Calculated properties

Within rVV10, the neutral Mo self-interstitial (Mo(i)) in MoSeTe (P-6m2) (supercell size: 24 atoms) is found to have a computed gap between filled and empty levels of 0.000 eV. Substitutional Se on the Sb site (Se(Sb)) (site 1 of 6) in ordered In0.5Ga0.5Sb (C2) (dopant: Se, 16.7%) was studied in PBEsol, where its computed gap between filled and empty levels equals 0.000 eV. The neutral Ti self-interstitial (Ti(i)) in Ba2SnTiO6 (Amm2) (supercell size: 30 atoms) was studied in r²SCAN0, where its computed gap between filled and empty levels equals 2.148 eV. Within PBEsol, a neutral I vacancy in Mg2AlN2I (I-4m2) (30-atom cell) is found to have a computed gap between filled and empty levels of 0.000 eV. Within LDA, substitutional As on the Se site (As(Se)) in MoSSe (P-6m2) ((0001)-oriented, in-plane biaxial strain of +2%, 1 of 8 sites doped) is found to have a computed gap between filled and empty levels of 0.000 eV. A neutral Li interstitial in Mg3Sb2 (P-3m1) (45-atom cell) was studied in rev-vdW-DF2, where its computed gap between filled and empty levels equals 0.000 eV. Within optB88-vdW, B substituting for C in rhombohedral graphite (C) (R-3m) (2% B) is found to have a computed gap between filled and empty levels of 0.000 eV. In3AlAs3Sb (R3m) was studied in PBE+D4, where its computed gap between filled and empty levels equals 0.000 eV. Substitutional Ge on the Al site (Ge(Al)) in In3AlNP3 (Amm2) (dopant: Ge, 16.7%) was studied in PBE, where its computed gap between filled and empty levels equals 0.000 eV. Within LDA, Li substituting for Zn in Cu2ZnGeTe4 (I-4) (1 in 5) is found to have a computed gap between filled and empty levels of 0.000 eV. Substitutional H on the O site (H(O)) (5-fold site) in RbNa2BO3 (Pmmn) (dopant: H, 16.7%) was studied in HSE06+D3(BJ), where its computed gap between filled and empty levels equals 0.000 eV. Sb substituting for Bi (site 2 of 2) in YScPt2Bi2 (P-4m2) (1 in 8) was studied in PBEsol, where its computed gap between filled and empty levels equals 0.000 eV. Within PBE, CdHgSTe (Pmm2) (under +2% of biaxial strain in the (001) plane ({001} on the underlying tetragonal axes)) is found to have a computed gap between filled and empty levels of 0.000 eV. Within revTPSS, neutral Ge on the Si site (Ge(Si)) in Ge5Si (Cm) (+1.5% equibiaxial strain in (11-20) ∥ cubic {110}, supercell size: 24 atoms) is found to have a computed gap between filled and empty levels of 0.000 eV. Within PBEsol, Mg substituting for Al in InGaAlSb3 (P3m1) (1 in 4) is found to have a computed gap between filled and empty levels of 0.000 eV. A neutral missing Mo atom (v(Mo)) (next to 3 S and 3 Se) in Mo2S2SeTe (P3m1) (supercell size: 24 atoms) was studied in r²SCAN+D3(BJ), where its computed gap between filled and empty levels equals 0.000 eV.